First-principles data

B19 TiPd, uniaxially strained by +1% along [001], zero transverse strain by HSE06 hybrid DFT => average DOS within approximately ±0.2 eV of the Fermi level 0.778 states/eV per atom, Fermi-surface average of vF 3.892 10⁵ m/s, E_strain 1.227 meV per atom, uniaxial tensile stress (negative in compression) 2.604 GPa
Hf4C3O (R-3m) by HSE06 hybrid DFT => average DOS within approximately ±0.2 eV of the Fermi level 0.230 states/eV per atom
Co5AgCu (I4mm) by DFT (PBEsol) => average DOS within approximately ±0.2 eV of the Fermi level 1.096 states/eV per atom, spin polarization ratio near the Fermi energy -72.32 %, largest local magnetic moment (spin contribution) 1.710 μ_B
Ba2CoAuN (P4/mmm), (001)-plane biaxial strain: +1% by DFT-LDA => average DOS within approximately ±0.2 eV of the Fermi level 0.492 states/eV per atom
1T-niobium(IV) selenide, uniaxial [1-100] strain of -1.2% by GFN1-xTB (tight binding) => average DOS within approximately ±0.2 eV of the Fermi level 1.192 states/eV per atom, Fermi-surface average of vF 2.123 10⁵ m/s, E_strain 0.295 meV per atom, uniaxial tensile stress (negative in compression) -0.624 GPa
CoIrAgCu (Pmm2) by rMS-RPBEl => average DOS within approximately ±0.2 eV of the Fermi level 0.747 states/eV per atom, Fermi-surface average of vF 3.836 10⁵ m/s, spin polarization ratio near the Fermi energy -20.62 %, largest local magnetic moment (spin contribution) 1.933 μ_B
Ti3Co7 (C2/m), at 2.5 gigapascals by DFT (PBEsol) => average DOS within approximately ±0.2 eV of the Fermi level 1.081 states/eV per atom
SrNiGe3 (I4mm) by WC => average DOS within approximately ±0.2 eV of the Fermi level 0.356 states/eV per atom
Rh5Al3 (Cmmm), +0.5% biaxial strain in the (001) plane by SCAN+rVV10 => average DOS within approximately ±0.2 eV of the Fermi level 0.514 states/eV per atom
TaNbCN (R-3m), uniaxial [0001] strain of +3.6% by DFT (PBEsol) => average DOS within approximately ±0.2 eV of the Fermi level 0.310 states/eV per atom, E_strain 16.63 meV per atom, uniaxial tensile stress (negative in compression) 13.86 GPa
Co3Ti2Si (P-3m1) by DFT (PBEsol) => average DOS within approximately ±0.2 eV of the Fermi level 0.820 states/eV per atom, spin polarization ratio near the Fermi energy 5.71 %, largest local magnetic moment (spin contribution) 0.941 μ_B, MCA energy (positive for easy-axis anisotropy) 0.023 meV per atom, magnetocrystalline anisotropy energy density (positive for an easy axis) 0.317 MJ/m³, orbital magnetic moment of the most magnetic element 0.022 μ_B
AuHg4 (I4/mmm) by vdW-DF3-opt2 => average DOS within approximately ±0.2 eV of the Fermi level 0.395 states/eV per atom
Re5Fe (Cmmm) by r2SCAN meta-GGA (remark: doubtful: two programs disagree under PBEsol) => average DOS within approximately ±0.2 eV of the Fermi level 0.712 states/eV per atom, largest local magnetic moment (spin contribution) 2.390 μ_B
Cu4In2Sn (R-3m), at 12 gigapascals by r2SCAN meta-GGA => average DOS within approximately ±0.2 eV of the Fermi level 0.313 states/eV per atom
Zr5NiZn4 (P4/mmm) by DFT (PBEsol) (remark: doubtful: the average over energy may be far from the value at the Fermi level itself, and can even change the other way) => average DOS within approximately ±0.2 eV of the Fermi level 0.740 states/eV per atom
TaCo4Al5 (P4/mmm), (001)-plane biaxial strain: -0.5% by HSE06 hybrid DFT => average DOS within approximately ±0.2 eV of the Fermi level 0.262 states/eV per atom, E_strain 0.761 meV per atom, average in-plane normal stress (+ tensile, − compressive) -2.063 GPa
Y4Hf3 (I4/mmm), biaxially strained by +3% in the (001) plane, cell otherwise fixed by HSE06 hybrid DFT (remark: doubtful: the average over energy may be far from the value at the Fermi level itself, and can even change the other way) => average DOS within approximately ±0.2 eV of the Fermi level 1.110 states/eV per atom
ZrCuGe (P4/nmm) by DFT (PBEsol) => average DOS within approximately ±0.2 eV of the Fermi level 0.397 states/eV per atom
Zr2VReGe2 (P-4m2) by DFT-LDA => average DOS within approximately ±0.2 eV of the Fermi level 0.737 states/eV per atom
SrPdNiSi5 (Imm2) by DFT (PBEsol) => average DOS within approximately ±0.2 eV of the Fermi level 0.273 states/eV per atom
A15 V3Sn by TM => average DOS within approximately ±0.2 eV of the Fermi level 1.527 states/eV per atom
Mn2B (I4/mcm), +1.5% uniaxial strain along [100] by DFT (PBEsol) => average DOS within approximately ±0.2 eV of the Fermi level 0.786 states/eV per atom, E_strain 2.247 meV per atom, uniaxial tensile stress (negative in compression) 6.035 GPa
Cr2VWN4 (P3m1) by v2-sregTM (remark: doubtful: the average over energy may be far from the value at the Fermi level itself, and can even change the other way) => average DOS within approximately ±0.2 eV of the Fermi level 0.465 states/eV per atom
Ru2PdSi2 (P4/mbm) by r2SCAN meta-GGA => average DOS within approximately ±0.2 eV of the Fermi level 0.554 states/eV per atom